First-principles data

crystal; space group; system; method; remark; result
Mg1 O1; Fm-3m; Mg knock-on, individual trajectory, 184-atom cell, T = 0 K, struck atom bound to 6 O atoms and given 117 eV of kinetic energy, directed about 3° from [100] and 3° from the direction of a bonding partner, O atom 2.1 Å forward along the recoil axis at a lateral offset of 0.1 Å; r2SCAN molecular dynamics; -; potential energy relative to the perfect crystal at 384.12 fs 24.66 eV
2H-WSe₂; -; Hᵢ–O_Se, 2H polytype, at the measured lattice, charge +1, atom: O with 1 H at 0.97 Å and 3 W at 2.19 Å, part of the defect; HSE06 ΔSCF on r2SCAN geometries; such values missed their lab check; ΔEB(O 1s) relative to O_Se (q = 0) 2.99 eV
amorphous In-Zn oxide (In:Zn = 1:3); -; "O atom (of a hydroxyl; neighbours Zn at 2.02 Å (which has 4 O), In at 2.23 Å (6 O), In at 2.50 Å (6 O); H at 0.993 Å; 0.99 Å from the defect) at interstitial H (charge +1; as a hydroxyl; nearest metals Zn at 2.1 Å, Zn at 2.4 Å, In at 2.6 Å, In at 2.7 Å and Zn at 2.7 Å), 1 eV broadening, energy scale calibrated to ZnO's measured peak"; r2SCAN with a full core hole; "such values missed their lab check; a learned potential made the glass; includes a lasting rearrangement of the glass"; "O K-edge onset energy (σ = 0.25 Mb) 532.95 eV; O K-edge absorption centroid position in the 528–548 eV window 539.38 eV; position of the 1st of 4 absorption peaks at the O K edge 534.9 eV; O K-edge absorption peak energy (2nd of 4 peaks) 537.3 eV; E_peak (O K-edge absorption, peak 3 of 4) 539.9 eV; O K-edge XAS peak position (4th of 4 peaks) 543.2 eV"
bare Ru(0001); -; "reaction [C6H17N2Si]* + Hf(NMe2)4 → NMe2* + [C6H17N2Si]Hf(NMe2)3* (Hf(NMe2)4 = tetrakis(dimethylamido)hafnium) at a full inhibitor layer of bis(dimethylamino)dimethylsilane (bound by SiMe2(NMe2)2 → SiC6H17N2* + ½ H2; 1.9 per nm²), 1.57 nm² cell"; rev-vdW-DF2//r2SCAN+rVV10; "not checked against measurements; from a constrained structure, not a true saddle"; "saddle-point energy relative to the isolated reactants 2.07 eV; energy barrier with respect to the adsorbed state 2.65 eV"
cubic diamond (C); -; Pᵢ, using elemental reference phases for the atomic chemical potentials; HSE; "a lower state may be missing; not checked against measurements"; "formation energy with the Fermi level at midgap 14.79 eV; most stable charge state with the Fermi level at midgap 0.00 e; formation energy at the VBM for charge state +1 13.21 eV; formation energy at the VBM for charge state 0 14.79 eV; formation energy at the VBM for charge state -1 18.90 eV"
bare NiSi(010), in the setting Pnma, whose b is the shortest axis; -; "surface Ni atom (bonded to 4 Si, and to As of the adsorbate; 0.2 Å above the adsorbate-free surface's top heavy atom) beside intact adsorbed AsH3, coverage 0.89 per nm²"; PBEsol ΔSCF on r2SCAN+rVV10 geometries; "its lab check passed, but had no case like this; the thin slab distorts; the surface is metastable, as it has a lower form; its calibration, in a metal, may not carry over; at best metastable, as a reacted form is lower"; Ni 2p3/2 core-electron binding energy (CEBE) from EF on a scale anchored to one measured line 853.14 eV
a-In-Ga-O (cation ratio In:Ga = 1:1); -; "O atom (neighbours Ga at 1.84 Å (which has 4 O), Ga at 2.01 Å (5 O), In at 2.08 Å (6 O); 2.77 Å from the defect) at an O vacancy (charge +2; the missing O was bonded to 2 In and 1 Ga; nearest metals In at 2.1 Å, In at 2.4 Å, Ga at 2.6 Å, Ga at 3.6 Å and In at 3.7 Å)"; r2SCAN with a full core hole; "such values missed their lab check; a learned potential made the glass; includes a lasting rearrangement of the glass"; "shift in the O K-edge absorption threshold with respect to the same atom without the defect -0.56 eV; O K-edge absorption centroid shift relative to the same atom without the defect -0.11 eV"
the reaction AlH(acac)* → AlH* + acac* on Al-terminated θ-CuAl2(001); -; acac: acetylacetonate; rev-vdW-DF2; "this method missed its lab check; the surface itself rearranges"; Ea from the adsorbed reactant 0.82 eV